Computed values

Q: What does MACE-MPA-0+D3(BJ) (machine-learned potential) give for Sc3InO4Cl2Br2 in Fmm2, #42?
A: The VRH shear modulus G is 25.16 GPa, the VRH-averaged elastic modulus E is 60.07 GPa, the highest phonon frequency at q = 0 for the cell used in the calculation is 608.0 cm⁻¹, the ΔH_mix relative to Sc2O2ClBr (Pmm2) and In2O2ClBr (Pmm2) is 16.10 meV/atom and the Voigt-Reuss-Hill Poisson ratio ν_VRH is 0.194.

Task: estimate the r2SCAN result for YGaAl3N5 in Imm2, #44.
Answer: harmonic mean of the directional hole effective masses 1.200 m₀

Q: What does PBEsol+DMFT give for Fe4Al3 in I4/mmm, #139 (+4.5% axial strain in the [001] direction)?
A: The maximum long-time d-shell magnetic moment in the paramagnetic phase is 1.512 μB, the largest instantaneous d-shell magnetic moment is 2.194 μB and the quasiparticle mass renormalization is 3.601.

Task: estimate the rSCAN result for BaCuAs in P-6m2, #187.
Answer: mean atomic volume 25 A^3/atom

Task: estimate the r2SCAN result for BaSrCdAs2 in Cmc21, #36 (same cell size and shape as BaSrMgAs2).
Answer: calculated energy gap 1.0 eV

Task: estimate the PET-OMat-S (machine-learned potential) result for Sc2Nb2O7 in C2/m.
Answer: VRH shear modulus G 47.70 GPa, VRH-averaged elastic modulus E 127.0 GPa, highest phonon frequency at q = 0 for the cell used in the calculation 741.2 cm⁻¹, Voigt-Reuss-Hill Poisson ratio ν_VRH 0.331, polycrystalline longitudinal sound velocity 6.771 km/s and v_t (polycrystal) 3.403 km/s

Q: What does TASK give for Li6TePo2 in Immm, #71?
A: The harmonic mean of the directional hole effective masses is 0.523 m₀.

Q: What does HSE06 give for Mo3CuAl2 in Amm2?
A: The calculated energy gap is 0.0 eV.